DFT results

tetragonal W5TiSb2 (P-4m2) by DFT-HSE06 → formation energy 0.2 eV per atom
tetragonal Cu2MgSiTe4 (I-42m) by DFT-r2SCAN → formation energy -0.3 eV per atom
monoclinic SnCdLi2Se2Te2 (C2) by DFT-r2SCAN → formation energy -0.8 eV per atom
monoclinic ZrLi2KCsSe4 (P2) by WC (remark: doubtful: it includes the strain energy of another functional's geometry) → formation energy -1.3 eV per atom
rhombohedral TiAsPS6 (R3) by DFT (LDA) → formation energy -0.6 eV per atom
PbLaNaSeTe2 (Cmcm) by DFT-HSE06 → formation energy -1.1 eV per atom
Na2CrSnI6 (R3) by DFT-PBEsol → formation energy -0.9 eV per atom
tetragonal ordered Ca0.8Sr0.2O (I4/m) by TPSS (remark: doubtful: it includes the strain energy of another functional's geometry) → formation energy -3.0 eV per atom